Simulation summary

## rhombohedral In$_4$NAs$_3$(11-20) (No. 160), film thickness 10.2 Å
PBEsol results
IP: 4.83 eV

## trigonal Cd$_2$HgSeTe$_2$(11-20) (No. 156), film thickness 6.7 Å
HSE06 results
IP: 5.69 eV

## MgZnTe2 (Pmc21), (110) surface, 3.9 Å film
LDA results
IP: 5.85 eV

## monoclinic Sn$_2$GeZnO$_4$ (No. 6), sheet, 1 ML
rVV10 results
remark: doubtful
IP: 5.03 eV